First-principles data

the reaction CH2C(CH2)O* + O* → CH2C(CH)O* + OH* on Ru(10-15) by optB88-vdW//rev-vdW-DF2 (remark: not checked against measurements) -> reaction energy E_rxn, non-interacting separate adsorbates 0.40 eV